Simulation summary

crystal  symmetry  method  remark  result  observed
brucite (Mg(OH)₂)  -  r2SCAN meta-GGA  -  density ρ 2.42 g/cm³; signed distance to the hull of all other phases (positive above) -20 meV/atom; cohesive energy of the solid 4.28 eV per atom  density = 2.4 g/cm³ (brucite), cohesive energy = 2005.9 kJ/mol, or 4.1579 eV per atom (enthalpy of atomisation at 298 K)
Al2SnAs2Se  R3m  r2SCAN meta-GGA  -  calculated band-gap energy 0.46 eV  -
Sr₃GeO  Pnma  DFT (PBE)  -  ΔH_f -1.42 eV per atom  -
Li₃MnCl₅  P2/m  r²SCAN+U  the magnetic order is undecided  largest atomic magnetic moment 4.51 μB; saturation magnetization 0.32 T; energy of the lowest non-ferromagnetic order relative to the ferromagnetic state 0.0 meV per magnetic atom  -
Sc₅ZrSi₄  P4/m  DFT (PBE)  -  ΔH_f -0.73 eV per atom  -
LaAsSe  Pnma  r²SCAN+rVV10  -  ΔH_f -1.80 eV per atom  -
Ti₇Ni₂Sb₈  Cm  r2SCAN meta-GGA  -  ΔH_f -0.47 eV per atom  -
Cs₂MnF₅  P4/mmm  r2SCAN meta-GGA  -  largest atomic magnetic moment 3.23 μB; saturation magnetization 0.00 T; energy of the lowest non-ferromagnetic order relative to the ferromagnetic state -51 meV per magnetic atom  -